DFT results

YPd4Au3 (Pmma, #51), Cd_Pd defect (site 1 of 2), 1 in 16
functional: hybrid DFT (HSE06)
electronic DOS in a window of about ±0.4 eV centered on the Fermi energy: 0.246 states/eV per atom

InTe (I4/mcm), substitutional Er on the In site (4-fold site), 1 in 16
functional: DFT-PBEsol
remark: doubtful
net spin magnetization integrated over the cell: 2.368 μ_B
maximum spin magnetic moment on a single atom: 2.451 μ_B

Pt4Pd5Ge4 (I4/m, #87), (101) facet, 7.4 Å film
functional: DFT (r2SCAN)
electronic DOS in a window of about ±0.2 eV centered on the Fermi energy: 0.427 states/eV per atom

MgTiIrGa (F-43m, #216)
functional: DFT (LDA)
direction-averaged hole mass mh (harmonic mean): 0.701 m_0